Calculated properties

ScRuPtSn in I-4m2, neutral Sc_Sn center, 32-atom simulation cell / DFT (r2SCAN) / mean outward shift of the defect site's first shell of neighbours -0.011 Å / largest shift of a host atom 0.044 Å
InGa2PAs2 in Cm, neutral P vacancy, 36-atom cell / DFT (r2SCAN) / mean outward shift of the defect site's first shell of neighbours -0.160 Å / largest shift of a host atom 0.888 Å